First-principles data

Formula; Case; Theory; Remark; Result
amorphous In-Ga-Zn oxide (In:Ga:Zn = 4:2:3); "O atom (bonded to 3 In and 1 Zn; 3.18 Å from the defect) at an O vacancy (charge 0; the missing O was bonded to 1 In and 2 Ga; nearest metals Ga at 1.5 Å, In at 1.7 Å, Ga at 2.9 Å, In at 3.0 Å and Zn at 3.2 Å)"; LAK on r2SCAN geometries; "such values missed their lab check; a learned potential made the glass"; C_Q (e²qQ/h) of ¹⁷O -2.34 MHz
a-InGaZnO4; "O atom (neighbours Zn at 2.09 Å (which has 5 O), In at 2.14 Å (5 O), In at 2.15 Å (4 O), In at 2.15 Å (5 O); 2.48 Å from the defect) at an O vacancy holding two H (charge 0; as two H on metals; the missing O was bonded to 3 In and 1 Zn; nearest metals Zn at 1.9 Å, In at 2.2 Å, In at 2.2 Å, In at 2.3 Å and Zn at 3.0 Å)"; HSE06 on r2SCAN geometries; "such values missed their lab check; a learned potential made the glass"; "C_Q (e²qQ/h) of ¹⁷O 1.82 MHz; asymmetry parameter of the nuclear quadrupole interaction 0.57"
amorphous indium zinc oxide with an atomic In:Zn ratio of 5:1; "O atom (bonded to 4 In; 2.89 Å from the defect) at interstitial H (charge +1; as a hydroxyl; nearest metals In at 2.5 Å, In at 2.6 Å, In at 2.7 Å, In at 2.9 Å and In at 3.0 Å)"; LAK on r2SCAN geometries; "such values missed their lab check; a learned potential made the glass"; C_Q (e²qQ/h) of ¹⁷O 2.98 MHz
non-crystalline In–Ga–Zn oxide with [In]:[Ga]:[Zn] = 10:1:1; "O atom (bonded to 2 In, 1 Ga and 1 Zn; 3.61 Å from the defect) at interstitial H (charge -1; as H on metal; nearest metals In at 1.9 Å, In at 2.0 Å, Ga at 2.8 Å, Ga at 3.0 Å and In at 3.1 Å)"; HSE06 on r2SCAN geometries; "such values missed their lab check; a learned potential made the glass; usually not the lowest form at this charge"; C_Q (e²qQ/h) of ¹⁷O 2.23 MHz
amorphous In-Zn oxide (In:Zn = 1:3); "O atom (bonded to 4 Zn; 2.91 Å from the defect) at interstitial H (charge +1; as a hydroxyl; nearest metals Zn at 2.3 Å, Zn at 2.3 Å, Zn at 2.5 Å, Zn at 2.5 Å and In at 2.6 Å)"; LAK on r2SCAN geometries; "such values missed their lab check; a learned potential made the glass"; C_Q (e²qQ/h) of ¹⁷O 5.15 MHz
amorphous Ga2O3; O atom (bonded to 3 Ga at 1.83 to 1.93 Å), defect-free, quenched sample 3; LAK on r2SCAN geometries; "such values missed their lab check; a learned potential made the glass"; C_Q (e²qQ/h) of ¹⁷O 5.19 MHz
non-crystalline In–Ga–Zn oxide with [In]:[Ga]:[Zn] = 5:1:3; "O atom (bonded to 2 In and 2 Zn; 3.31 Å from the defect) at an O vacancy (charge 0; the missing O was bonded to 2 In, 1 Ga and 1 Zn; nearest metals Ga at 1.8 Å, In at 2.1 Å, In at 2.1 Å, Zn at 2.5 Å and Ga at 3.5 Å)"; r2SCAN meta-GGA; "such values missed their lab check; a learned potential made the glass"; "C_Q (e²qQ/h) of ¹⁷O 3.92 MHz; asymmetry parameter of the nuclear quadrupole interaction 0.41"
amorphous indium zinc oxide with an atomic In:Zn ratio of 1:5; "O atom (of a hydroxyl; neighbours Zn at 2.04 Å (which has 5 O), In at 2.14 Å (5 O), Zn at 2.14 Å (4 O); H at 1.017 Å; 1.02 Å from the defect) at interstitial H (charge -1; as a hydroxyl; nearest metals Zn at 2.3 Å, Zn at 2.3 Å, In at 2.5 Å, Zn at 2.6 Å and Zn at 2.6 Å)"; r2SCAN meta-GGA; "such values missed their lab check; a learned potential made the glass; it may ionize in a larger cell; metals trap two of the electrons, and in HSE06 such forms are almost never as stable as charge +1; includes a lasting rearrangement of the glass; the sign means little, as η is near 1"; "C_Q (e²qQ/h) of ¹⁷O -3.17 MHz; asymmetry parameter of the nuclear quadrupole interaction 0.85"
amorphous Ga-Zn oxide (Ga:Zn = 5:1); "O atom (bonded to 3 Ga; 2.77 Å from the defect) at interstitial H (charge -1; as H on metal; nearest metals Ga at 1.7 Å, Ga at 2.0 Å, Ga at 2.2 Å, Ga at 2.7 Å and Ga at 2.9 Å)"; r2SCAN meta-GGA; "such values missed their lab check; a learned potential made the glass; usually not the lowest form at this charge"; "C_Q (e²qQ/h) of ¹⁷O 6.22 MHz; asymmetry parameter of the nuclear quadrupole interaction 0.27"
amorphous In-Ga-Zn oxide (In:Ga:Zn = 1:4:1); "O atom (bonded to 2 In and 1 Ga; 2.66 Å from the defect) at an O vacancy (charge 0; the missing O was bonded to 1 In and 2 Ga; nearest metals Ga at 1.3 Å, Ga at 1.6 Å, In at 2.2 Å, In at 3.4 Å and Ga at 3.4 Å)"; LAK on r2SCAN geometries; "such values missed their lab check; a learned potential made the glass"; C_Q (e²qQ/h) of ¹⁷O 4.72 MHz
amorphous gallium zinc oxide with an atomic Ga:Zn ratio of 1:2; "O atom (bonded to 1 Ga and 3 Zn; 2.84 Å from the defect) at an O vacancy holding one H (charge -1; as H on metal; the missing O was bonded to 2 Ga and 1 Zn; nearest metals Ga at 1.6 Å, Ga at 1.7 Å, Zn at 2.1 Å, Zn at 2.6 Å and Zn at 3.5 Å)"; HSE06 on r2SCAN geometries; "such values missed their lab check; a learned potential made the glass; metals trap two of the electrons, and in HSE06 such forms are almost never as stable as charge +1"; C_Q (e²qQ/h) of ¹⁷O 1.81 MHz
non-crystalline In–Ga–Zn oxide with [In]:[Ga]:[Zn] = 2:2:1; "O atom (bonded to 2 Ga and 1 Zn; 2.65 Å from the defect) at interstitial H (charge -1; as a hydroxyl; nearest metals Ga at 2.6 Å, In at 2.6 Å, Ga at 2.6 Å, In at 2.7 Å and Ga at 3.1 Å)"; LAK on r2SCAN geometries; "such values missed their lab check; a learned potential made the glass; it may ionize in a larger cell; metals trap two of the electrons, and in HSE06 such forms are almost never as stable as charge +1"; C_Q (e²qQ/h) of ¹⁷O 4.85 MHz
non-crystalline In–Ga–Zn oxide with [In]:[Ga]:[Zn] = 1:2:1; O atom (bonded to 2 In and 1 Zn at 1.93 to 2.20 Å), defect-free, quenched sample 1; r2SCAN meta-GGA; "such values missed their lab check; a learned potential made the glass"; "C_Q (e²qQ/h) of ¹⁷O 5.60 MHz; asymmetry parameter of the nuclear quadrupole interaction 0.64"
amorphous indium gallium oxide with an atomic In:Ga ratio of 1:2; "O atom (bonded to 1 In and 2 Ga; 3.46 Å from the defect) at an O vacancy (charge 0; the missing O was bonded to 2 In and 2 Ga; nearest metals Ga at 1.5 Å, In at 1.9 Å, In at 2.3 Å, Ga at 2.5 Å and Ga at 3.4 Å)"; r2SCAN meta-GGA; "such values missed their lab check; a learned potential made the glass"; "C_Q (e²qQ/h) of ¹⁷O 2.59 MHz; asymmetry parameter of the nuclear quadrupole interaction 0.69"
non-crystalline In–Ga–Zn oxide with [In]:[Ga]:[Zn] = 1:3:6; "O atom (bonded to 2 In and 1 Zn; 3.17 Å from the defect) at an O vacancy (charge +2; the missing O was bonded to 1 Ga and 3 Zn; nearest metals Zn at 2.2 Å, Ga at 2.5 Å, Zn at 2.6 Å, Zn at 2.7 Å and Zn at 3.4 Å)"; HSE06 on r2SCAN geometries; "such values missed their lab check; a learned potential made the glass"; C_Q (e²qQ/h) of ¹⁷O 5.86 MHz
non-crystalline In–Ga–Zn oxide with [In]:[Ga]:[Zn] = 2:1:1; O atom (bonded to 2 In, 1 Ga and 1 Zn at 1.84 to 2.34 Å), defect-free, quenched sample 1; LAK on r2SCAN geometries; "such values missed their lab check; a learned potential made the glass"; C_Q (e²qQ/h) of ¹⁷O 2.67 MHz